Calculated properties

gas-phase ligand exchange between TiHI3 and BH3 to form TiH2I2 and BH2I by collision-limit rate theory on ωB97M-V//ωB97X-D3(BJ) (remark: not checked against measurements; no saddle was found, and the real rate may be far lower; the pair may be trapped as a complex) -> log10 of an upper bound on the rate constant in cm³ molecule⁻¹ s⁻¹ (100 °C, high-pressure limit) -23.1, log10 of an upper bound on the rate constant in cm³ molecule⁻¹ s⁻¹ (200 °C, high-pressure limit) -19.8, log10 of an upper bound on the rate constant in cm³ molecule⁻¹ s⁻¹ (300 °C, high-pressure limit) -17.6, log10 of an upper bound on the rate constant in cm³ molecule⁻¹ s⁻¹ (400 °C, high-pressure limit) -16.1
protolysis reaction IrCl3(g) + CH3CH(CH3)OH(g) → Ir(CH3CH(CH3)O)Cl2(g) + HCl(g) by collision-limit rate theory on CCSD(T)//ωB97X-D3(BJ) (remark: the same calculation in ωB97M-V missed its lab check on rates; no saddle was found, and the real rate may be far lower; needs a change of spin, so may be far slower; the pair may be trapped as a complex; strong spin-orbit coupling is left out) -> log10 of an upper bound on the rate constant in cm³ molecule⁻¹ s⁻¹ (100 °C, singlet path, high-pressure limit) -11.6, log10 of an upper bound on the rate constant in cm³ molecule⁻¹ s⁻¹ (200 °C, singlet path, high-pressure limit) -11.7, log10 of an upper bound on the rate constant in cm³ molecule⁻¹ s⁻¹ (300 °C, singlet path, high-pressure limit) -11.7, log10 of an upper bound on the rate constant in cm³ molecule⁻¹ s⁻¹ (400 °C, singlet path, high-pressure limit) -11.8
gas-phase oxidative addition Ir(hfac)(CO) + HCl → IrH(hfac)Cl(CO), hfac: hexafluoroacetylacetonate by collision theory for hard spheres 5 Å across (remark: not checked against measurements; no saddle was found, and the real rate may be far lower; may be far slower at low pressure) -> log10 of an upper bound on the rate constant in cm³ molecule⁻¹ s⁻¹ (100 °C, high-pressure limit) -9.4, log10 of an upper bound on the rate constant in cm³ molecule⁻¹ s⁻¹ (200 °C, high-pressure limit) -9.4, log10 of an upper bound on the rate constant in cm³ molecule⁻¹ s⁻¹ (300 °C, high-pressure limit) -9.3, log10 of an upper bound on the rate constant in cm³ molecule⁻¹ s⁻¹ (400 °C, high-pressure limit) -9.3
gas-phase ligand exchange between ScCl3 and In(CH3)3 to form Sc(CH3)Cl2 and In(CH3)2Cl by collision-limit rate theory on r2SCAN-D4//ωB97X-D3(BJ) (remark: not checked against measurements; no saddle was found, and the real rate may be far lower; the pair may be trapped as a complex) -> log10 of an upper bound on the rate constant in cm³ molecule⁻¹ s⁻¹ (100 °C, high-pressure limit) -16.3, log10 of an upper bound on the rate constant in cm³ molecule⁻¹ s⁻¹ (200 °C, high-pressure limit) -14.7, log10 of an upper bound on the rate constant in cm³ molecule⁻¹ s⁻¹ (300 °C, high-pressure limit) -13.6, log10 of an upper bound on the rate constant in cm³ molecule⁻¹ s⁻¹ (400 °C, high-pressure limit) -12.8
the gas-phase abstraction SiH(N(CH3)2)3 + Cl → Si(N(CH3)2)3 + HCl by collision theory for hard spheres 5 Å across (remark: not checked against measurements; no saddle was found, and the real rate may be far lower) -> log10 of an upper bound on the rate constant in cm³ molecule⁻¹ s⁻¹ (100 °C, high-pressure limit) -9.4, log10 of an upper bound on the rate constant in cm³ molecule⁻¹ s⁻¹ (200 °C, high-pressure limit) -9.3, log10 of an upper bound on the rate constant in cm³ molecule⁻¹ s⁻¹ (300 °C, high-pressure limit) -9.3, log10 of an upper bound on the rate constant in cm³ molecule⁻¹ s⁻¹ (400 °C, high-pressure limit) -9.3
gas-phase ligand exchange Ti(N(CH3)2)2Cl2 + BH3 → TiH(N(CH3)2)Cl2 + BH2N(CH3)2 by collision theory for hard spheres 5 Å across (remark: not checked against measurements; no saddle was found, and the real rate may be far lower) -> log10 of an upper bound on the rate constant in cm³ molecule⁻¹ s⁻¹ (100 °C, high-pressure limit) -9.2, log10 of an upper bound on the rate constant in cm³ molecule⁻¹ s⁻¹ (200 °C, high-pressure limit) -9.2, log10 of an upper bound on the rate constant in cm³ molecule⁻¹ s⁻¹ (300 °C, high-pressure limit) -9.1, log10 of an upper bound on the rate constant in cm³ molecule⁻¹ s⁻¹ (400 °C, high-pressure limit) -9.1
gas-phase ligand exchange between Hf(CH3)3I and Al(CH3)3 to form Hf(CH3)4 and Al(CH3)2I by collision-limit rate theory on r2SCAN-D4//ωB97X-D3(BJ) (remark: not checked against measurements; no saddle was found, and the real rate may be far lower) -> log10 of an upper bound on the rate constant in cm³ molecule⁻¹ s⁻¹ (100 °C, high-pressure limit) -14.9, log10 of an upper bound on the rate constant in cm³ molecule⁻¹ s⁻¹ (200 °C, high-pressure limit) -13.6, log10 of an upper bound on the rate constant in cm³ molecule⁻¹ s⁻¹ (300 °C, high-pressure limit) -12.8, log10 of an upper bound on the rate constant in cm³ molecule⁻¹ s⁻¹ (400 °C, high-pressure limit) -12.2
the gas-phase protolysis WH3Br2 + H2 → WH4Br + HBr by collision-limit rate theory on PW6B95-D3(BJ)//ωB97X-D3(BJ) (remark: the same calculation in ωB97M-V missed its lab check on rates; no saddle was found, and the real rate may be far lower; strong spin-orbit coupling is left out) -> log10 of an upper bound on the rate constant in cm³ molecule⁻¹ s⁻¹ (100 °C, high-pressure limit) -29.3, log10 of an upper bound on the rate constant in cm³ molecule⁻¹ s⁻¹ (200 °C, high-pressure limit) -24.7, log10 of an upper bound on the rate constant in cm³ molecule⁻¹ s⁻¹ (300 °C, high-pressure limit) -21.8, log10 of an upper bound on the rate constant in cm³ molecule⁻¹ s⁻¹ (400 °C, high-pressure limit) -19.7